Calculated properties

Crystal & System & Theory & Remark & Result \\
\hline
pristine W(110) & O atom (in Cl2MoO; bonded to Mo, and to W of the surface) of the adsorbed product of the step MoO2Cl2 → MoOCl2* + O*, at a coverage of 0.88/nm² & RPBE ΔSCF on r2SCAN+rVV10 geometries & not checked against measurements; the product may have lower forms & core-level O 1s binding-energy shift (relative to O bonded to Mo in gaseous MoO2Cl2, after adding the adsorbate-free surface's work function) -3.51 eV \\
amorphous InGaZnO$_{4}$ generated with a cooling rate of 270 K/ps & O atom (of a hydroxyl; neighbours Ga at 2.05 Å (which has 5 O), Ga at 2.10 Å (5 O), Zn at 2.18 Å (4 O); H at 0.966 Å; 0.97 Å from the defect) at interstitial H (charge -1; as a hydroxyl; nearest metals Ga at 2.5 Å, Ga at 2.6 Å, Zn at 2.6 Å, Ga at 2.8 Å and Zn at 2.9 Å) & LAK ΔSCF on r2SCAN geometries & a learned potential made the glass; it may ionize in a larger cell; metals trap two of the electrons, and in HSE06 such forms are almost never as stable as charge +1; without the cell's charged background, about 0.2 eV higher per unit of positive charge & core-level O 1s binding-energy shift (relative to its element's mean in the defect-free film) 1.98 eV \\
Ru(0001) with a quarter monolayer of atomic oxygen adsorbed at hcp hollows in a (2×2) arrangement & O atom (in C5CrO5; bonded to C; one of 3 alike) of reacted Cr(CO)6 (split into C5CrO5 (on Ru) and CO (on Ru)), at a coverage of 0.99/nm² & PBEsol ΔSCF on r2SCAN+rVV10 geometries & not checked against measurements; other products may be lower & core-level O 1s binding-energy shift (relative to O bonded to C in gaseous Cr(CO)6, after adding the adsorbate-free surface's work function) -2.23 eV \\
amorphous HfO$_{2}$ surface with OH at an areal density of 6.7 nm⁻² & O atom (bonded to H and C, and to Hf of the surface) of intact adsorbed iPrOH, at a coverage of 0.84/nm² & r2SCAN ΔSCF on r2SCAN+rVV10 geometries & not checked against measurements; one small patch, and a learned potential made the glass & core-level O 1s binding-energy shift (relative to O bonded to H and C in gaseous iPrOH) -0.67 eV; initial-state part of the O 1s shift (relative to O bonded to H and C in gaseous iPrOH) 1.12 eV; final-state (screening) part of the O 1s shift (relative to O bonded to H and C in gaseous iPrOH) -1.79 eV \\